[r2SCAN meta-GGA] amorphous InGaZnO4 of low density (4.75 g/cm³), 10 O atoms (those within 4 Å of the defect) at an O vacancy (charge +2; the missing O was bonded to 1 In, 1 Ga and 1 Zn; nearest metals Zn at 1.7 Å, In at 2.3 Å, Ga at 2.3 Å, Ga at 3.3 Å and Zn at 3.5 Å) (remark: not checked against measurements; a learned potential made the glass; without the cell's charged background, about 0.2 eV higher per unit of positive charge): mean initial-state O 1s binding-energy shift (relative to the same atoms without the defect) = 0.28 eV